Simulation summary

Q: What does r2SCAN give for Ge on N's site in β-Si3N4 in P63/m (on the N site with 3 Si neighbours at a mean 1.74 Å, net spin 1 μB at charge 0 and 0 μB at charge -1, in a metastable form at charge 0) (remark: one charge is never the lowest (negative U); it has rearranged away from the named sites; such values missed their lab check)?
A: The relaxation energy (charge 0, from the geometry of charge -1) is 0.94 eV and the relaxation energy (charge -1, from the geometry of charge 0) is 1.36 eV.

Q: What does DD-r2SCAN give for the H-N pair (H_i–N_O) in monoclinic HfO2 in P21/c (O site surrounded by 3 Hf atoms averaging 2.08 Å away, m_tot(q = +1) = 1 μB, m_tot(q = 0) = 0 μB) (remark: one charge is never the lowest (negative U); such values missed their lab check)?
A: The relaxation energy (charge +1, from the geometry of charge 0) is 1.24 eV, the Huang Rhys factor (charge +1, from the geometry of charge 0) is 35, the effective phonon energy (charge +1, along the +1/0 configuration coordinate) is 31 meV, the relaxation energy (charge 0, from the geometry of charge +1) is 1.43 eV, the Huang Rhys factor (charge 0, from the geometry of charge +1) is 36 and the effective phonon energy (charge 0, along the +1/0 configuration coordinate) is 36 meV.